formula & space group & system & method & remark & result \\
\hline
rhombohedral lithium indium oxide (LiInO$_{2}$) & R-3m, rhombohedral & (11-20) slab, slab thickness = 9.5 Å & DFT-LDA & doubtful: it includes the strain energy of another functional's geometry & surface formation energy 1.6 J/m2 \\
triclinic MgZnSnGeN$_{4}$ & P1, triclinic & - & PW91 & doubtful: it includes the strain energy of another functional's geometry & E$_{form}$ -0.3 eV/atom \\
tetragonal perovskite KNbO$_{3}$ & - & neutral O-site vacancy (next to 1 Nb), 30-atom cell, chemical potentials of the pure elements & r²SCAN+D3(BJ) & doubtful: it includes the strain energy of another functional's geometry & ΔE$_{f}$ 6.1 eV \\
rutile-type SiO$_{2}$ & - & neutral O-site vacancy, 24-atom supercell, Si-rich conditions & GGA-PBEsol & - & ΔE$_{f}$ 2.3 eV \\
Cd10SeSTe8 & Pm, #6 & - & Stillinger-Weber (force field) & - & bulk elastic modulus 45 GPa \\
CdI2-type HfS$_{2}$ & - & Hf-site Sb, +3% (0001) epitaxial strain, dopant fraction 1/9 & PBE+D3(BJ) & doubtful & net spin magnetisation per cell 0.749 μ_B; maximum local spin moment 0.095 μ_B \\
Zr2CN & P4/mmm & - & r2SCAN meta-GGA & - & mean atomic volume 13 Å^3/atom \\
2H-SiC(11-20) & P6$_{3}$mc, hexagonal & H-passivated thin film, t = 9.3 Å & PBE0@PBE & - & valence band maximum below the vacuum level 6.1 eV \\